DFT results

r²SCAN + spin-orbit coupling predicts that Al4Ir5Mn (space group P4/mmm) has an orbital moments (spins along c, Mn) of 0.045 μB and an orbital moments (spins along a, Mn) of 0.045 μB. r²SCAN + spin-orbit coupling gives RbMnAcBr6 (space group P-31c) an orbital moments (spins along c, Mn) of 0.012 μB and an orbital moments (spins along [1 −1 0], Mn) of 0.012 μB. r²SCAN + spin-orbit coupling gives Fe8Ti3Y (space group R3m) an orbital moments (spins along a, Y) of -0.005 μB. r²SCAN + spin-orbit coupling gives NiMnGe (space group P4/nmm) an orbital moments (spins along c, Mn) of 0.019 μB, an orbital moments (spins along c, Ni) of 0.014 μB, an orbital moments (spins along c, Ge) of 0.002 μB, an orbital moments (spins along a, Mn) of 0.013 μB, an orbital moments (spins along a, Ni) of 0.011 μB and an orbital moments (spins along a, Ge) of 0.002 μB. r²SCAN + spin-orbit coupling predicts that RhNi14Co (space group Amm2) has an orbital moments (spins along c, Rh) of 0.049 μB and an orbital moments (spins along a, Rh) of 0.049 μB. r²SCAN + spin-orbit coupling predicts that Pd6CrTe (space group P4/mmm) has an orbital moments (spins along c, Cr) of 0.017 μB and an orbital moments (spins along a, Cr) of 0.022 μB. r²SCAN + spin-orbit coupling predicts that Au3Ni8Zr (space group R3m) has an orbital moments (spins along c, Zr) of -0.007 μB and an orbital moments (spins along a, Zr) of -0.006 μB. r²SCAN + spin-orbit coupling predicts that Ga8FeY2 (space group P4/mmm) has an orbital moments (spins along c, Fe) of 0.049 μB. r²SCAN + spin-orbit coupling gives Co4Fe3Mn (space group P4/mmm) an orbital moments (spins along c, Mn) of 0.014 μB and an orbital moments (spins along a, Mn) of 0.014 μB. r²SCAN + spin-orbit coupling gives GdLaRb2O4 (space group P-3m1) an orbital moments (spins along a, Gd) of 0.016 μB and an orbital moments (spins along [−0.09 −0.17 1], Gd) of 0.019 μB. r²SCAN + spin-orbit coupling gives CrCsH3 (space group P6_3/mmc) an orbital moments (spins along c, Cr) of -0.012 μB and an orbital moments (spins along a, Cr) of -0.016 μB. r²SCAN + spin-orbit coupling gives VSn2F6 (space group C2/m) an orbital moments (spins along [−0.39 0 1], V) of -0.032 μB. r²SCAN + spin-orbit coupling gives Co2TaHf (space group Cmcm) an orbital moments (spins along a, Ta) of -0.058 μB, an orbital moments (spins along c, Hf) of -0.006 μB and an orbital moments (spins along c, Ta) of -0.058 μB. r²SCAN + spin-orbit coupling predicts that InTa2Ti4 (space group C2/m) has an orbital moments (spins along b, Ta) of -0.032 μB, an orbital moments (spins along b, In) of -0.005 μB, an orbital moments (spins along [−0.04 0 1], Ta) of -0.042 μB and an orbital moments (spins along [−0.04 0 1], In) of -0.005 μB. r²SCAN + spin-orbit coupling gives BaFe2P4O14 (space group P-1) an orbital moments (spins along [−0.02 1 0.37], Fe) of 0.013 μB and an orbital moments (spins along [−0.03 −0.48 1], Fe) of 0.013 μB. r²SCAN + spin-orbit coupling predicts that Pt2Ni (space group Cmcm) has an orbital moments (spins along b, Ni) of 0.007 μB and an orbital moments (spins along c, Ni) of 0.002 μB. r²SCAN + spin-orbit coupling gives Hf3Zr3MnSb2 (space group P-62m) an orbital moments (spins along c, Hf) of -0.014 μB, an orbital moments (spins along c, Mn) of -0.042 μB, an orbital moments (spins along b, Hf) of -0.010 μB, an orbital moments (spins along b, Zr) of 0.004 μB and an orbital moments (spins along b, Mn) of -0.043 μB. r²SCAN + spin-orbit coupling predicts that Ni3Co3Cr2 (space group Pmmm) has an orbital moments (spins along c, Cr) of -0.004 μB and an orbital moments (spins along a, Cr) of -0.002 μB. r²SCAN + spin-orbit coupling predicts that NiFe2Si (space group I4/mmm) has an orbital moments (spins along c, Fe) of 0.044 μB and an orbital moments (spins along a, Fe) of 0.042 μB. r²SCAN + spin-orbit coupling gives Y3Mn2Fe7 (space group R-3m) an orbital moments (spins along c, Mn) of 0.002 μB and an orbital moments (spins along a, Mn) of 0.000 μB. r²SCAN + spin-orbit coupling predicts that PdCoRb2O4 (space group Amm2) has an orbital moments (spins along c, Co) of 0.077 μB and an orbital moments (spins along b, Co) of 0.024 μB. r²SCAN + spin-orbit coupling gives FeMgLa2Ca (space group P4/mmm) an orbital moments (spins along c, Fe) of 0.030 μB and an orbital moments (spins along a, Fe) of 0.045 μB. r²SCAN + spin-orbit coupling gives MnGe (space group P6/mmm) an orbital moments (spins along c, Mn) of 0.025 μB and an orbital moments (spins along a, Mn) of 0.018 μB. r²SCAN + spin-orbit coupling predicts that FeNi3 (space group P-6m2) has an orbital moments (spins along c, Fe) of 0.057 μB and an orbital moments (spins along a, Fe) of 0.048 μB. r²SCAN + spin-orbit coupling predicts that MnSc6Sb2 (space group P-62m) has an orbital moments (spins along c, Mn) of 0.008 μB and an orbital moments (spins along a, Mn) of 0.008 μB. r²SCAN + spin-orbit coupling predicts that ZnRuCoY2 (space group Imm2) has an orbital moments (spins along a, Y) of 0.002 μB, an orbital moments (spins along a, Ru) of 0.027 μB, an orbital moments (spins along b, Y) of -0.003 μB and an orbital moments (spins along b, Ru) of 0.027 μB. r²SCAN + spin-orbit coupling gives MgFeGe4 (space group I4/mcm) an orbital moments (spins along c, Fe) of 0.020 μB and an orbital moments (spins along a, Fe) of 0.044 μB. r²SCAN + spin-orbit coupling gives MnGe2Br6 (space group C2/m) an orbital moments (spins along b, Mn) of 0.014 μB and an orbital moments (spins along [1 0 0.15], Mn) of 0.015 μB. r²SCAN + spin-orbit coupling predicts that FeYC (space group Imma) has an orbital moments (spins along c, Y) of -0.026 μB and an orbital moments (spins along a, Fe) of 0.048 μB. r²SCAN + spin-orbit coupling predicts that MnTaB2 (space group Pnma) has an orbital moments (spins along c, Ta) of -0.025 μB and an orbital moments (spins along a, Mn) of 0.029 μB. r²SCAN + spin-orbit coupling gives CaFe2B6 (space group Immm) an orbital moments (spins along [0 −0.69 1], Fe) of 0.016 μB and an orbital moments (spins along a, Fe) of 0.024 μB. r²SCAN + spin-orbit coupling predicts that ScInCrF6 (space group C2) has an orbital moments (spins along [0.92 0 1], Cr) of -0.010 μB.